DFT results

RPBE on r²SCAN geometries predicts that In diffusion by exchange with a vacancy in orthorhombic IrSi in No. 62 (on Si's site, paired with a vacancy of Si, axes b < a < c) (remark: not checked against measurements) has a solute–vacancy binding energy (positive = attractive) of 0.43 eV.
r2SCAN meta-GGA predicts that Re migration by the vacancy mechanism in Ti2AlC in P63/mmc (on Al's site, paired with a vacancy of Al) (remark: not checked against measurements) has a solute–vacancy binding energy (positive = attractive) of 0.21 eV.
optB86b-vdW on r²SCAN geometries gives Zr diffusion by exchange with a vacancy in hexagonal AlV$_{2}$C in No. 194 (on Al's site, paired with a vacancy of Al) (remark: not checked against measurements) a solute–vacancy binding energy (positive = attractive) of 0.02 eV.
r2SCAN meta-GGA gives Co diffusion by exchange with a vacancy in cubic HfC in No. 225 (on C's site, paired with a vacancy of C) (remark: not checked against measurements) a solute–vacancy binding energy (positive = attractive) of 0.14 eV.
optB86b-vdW on r²SCAN geometries predicts that Be diffusion by exchange with a vacancy in hexagonal TaB$_{2}$ in No. 191 (on Ta's site, paired with a vacancy of Ta) (remark: not checked against measurements) has a solute–vacancy binding energy (positive = attractive) of 0.48 eV.
PBEsol on r²SCAN geometries predicts that Ca diffusion by exchange with a vacancy in cubic RuSi in No. 221 (on Si's site, paired with a vacancy of Si) (remark: not checked against measurements; may not be converged with the cell's size) has a solute–vacancy binding energy (positive = attractive) of -0.23 eV.
PBEsol on r²SCAN geometries gives Ca migration by the vacancy mechanism in RuAl in Pm-3m (on Al's site, paired with a vacancy of Al) (remark: not checked against measurements; the vacancy wasn't relaxed in its final electronic state; in the lowest pair an atom of Ru has filled the Al vacancy and left its own site empty) a solute–vacancy binding energy (positive = attractive) of 0.69 eV.
PBEsol on r²SCAN geometries gives vanadium diffusion by exchange with a vacancy in cubic Ni$_{3}$Si in No. 221 (on Ni's site, paired with a vacancy of Ni) (remark: not checked against measurements) a solute–vacancy binding energy (positive = attractive) of 0.05 eV.
r2SCAN meta-GGA gives Ag diffusion by exchange with a vacancy in cubic TiRu in No. 221 (on Ti's site, paired with a vacancy of Ti) (remark: not checked against measurements; may not be converged with the cell's size) a solute–vacancy binding energy (positive = attractive) of -0.29 eV.
r2SCAN meta-GGA predicts that Ta diffusion by exchange with a vacancy in cubic AlSc in No. 221 (on Sc's site, paired with a vacancy of Sc) (remark: not checked against measurements) has a solute–vacancy binding energy (positive = attractive) of 0.20 eV.
optB86b-vdW on r²SCAN geometries gives La migration by the vacancy mechanism in WC in P-6m2 (on W's site, paired with a vacancy of W) (remark: not checked against measurements; may not be converged with the cell's size) a solute–vacancy binding energy (positive = attractive) of 2.54 eV.
RPBE on r²SCAN geometries gives Re diffusion by exchange with a vacancy in tetragonal IrO$_{2}$ in No. 136 (on Ir's site, paired with a vacancy of Ir) (remark: not checked against measurements) a solute–vacancy binding energy (positive = attractive) of 1.56 eV.
r2SCAN meta-GGA gives Hf migration by the vacancy mechanism in IrAl in Pm-3m (starting from Hf on Ir's site and a vacancy of Ir, whose lowest pair has Hf moved to Al's site) (remark: not checked against measurements; the ideal crystal is unstable in this method; may not be converged with the cell's size; the host rearranges differently round the pair and the lone vacancy) a solute–vacancy binding energy (positive = attractive) of 0.60 eV.
RPBE on r²SCAN geometries predicts that Ag diffusion by exchange with a vacancy in trigonal Al$_{3}$Ni$_{2}$ in No. 164 (on Ni's site, paired with a vacancy of Ni) (remark: not checked against measurements) has a solute–vacancy binding energy (positive = attractive) of 0.12 eV.
RPBE on r²SCAN geometries predicts that Ge migration by the vacancy mechanism in V2N in P-31m (on V's site, paired with a vacancy of V) (remark: not checked against measurements; the host rearranges differently round the pair and the lone vacancy) has a solute–vacancy binding energy (positive = attractive) of 0.99 eV.
RPBE on r²SCAN geometries gives Sn migration by the vacancy mechanism in HfN in Fm-3m (on Hf's site, paired with a vacancy of Hf) (remark: not checked against measurements) a solute–vacancy binding energy (positive = attractive) of 0.13 eV.
PBEsol on r²SCAN geometries gives Os diffusion by exchange with a vacancy in orthorhombic Ni$_{2}$Si in No. 62 (on Ni's site, paired with a vacancy of Ni, axes b < a < c) (remark: not checked against measurements) a solute–vacancy binding energy (positive = attractive) of 0.18 eV.
RPBE on r²SCAN geometries predicts that Cr diffusion by exchange with a vacancy in tetragonal Ti$_{2}$N in No. 136 (on Ti's site, paired with a vacancy of Ti) (remark: not checked against measurements) has a solute–vacancy binding energy (positive = attractive) of 0.24 eV.
PBEsol on r²SCAN geometries predicts that Ti migration by the vacancy mechanism in MoC in P-6m2 (on Mo's site, paired with a vacancy of Mo) (remark: not checked against measurements) has a solute–vacancy binding energy (positive = attractive) of 0.28 eV.
PBEsol on r²SCAN geometries predicts that In diffusion by exchange with a vacancy in tetragonal Al$_{3}$Ru$_{2}$ in No. 139 (on Al's site, paired with a vacancy of Al) (remark: not checked against measurements) has a solute–vacancy binding energy (positive = attractive) of 0.23 eV.
r2SCAN meta-GGA predicts that Ta migration by the vacancy mechanism in Ti2CN in I41/amd (an ordered alloy, on Ti's site, paired with a vacancy of Ti) (remark: not checked against measurements) has a solute–vacancy binding energy (positive = attractive) of 0.26 eV.
PBEsol on r²SCAN geometries gives Hf migration by the vacancy mechanism in Ta2C in P-3m1 (on Ta's site, paired with a vacancy of Ta) (remark: not checked against measurements) a solute–vacancy binding energy (positive = attractive) of 0.26 eV.
r2SCAN meta-GGA predicts that Cd diffusion by exchange with a vacancy in cubic Al$_{2}$Pt in No. 225 (on Al's site, paired with a vacancy of Al) (remark: not checked against measurements) has a solute–vacancy binding energy (positive = attractive) of 0.17 eV.
r2SCAN meta-GGA gives Co diffusion by exchange with a vacancy in tetragonal Al$_{2}$Cu in No. 140 (starting from Co on Al's site and a vacancy of Al, whose lowest pair has Co moved to Cu's site) (remark: not checked against measurements; the host rearranges differently round the pair and the lone vacancy) a solute–vacancy binding energy (positive = attractive) of 0.31 eV.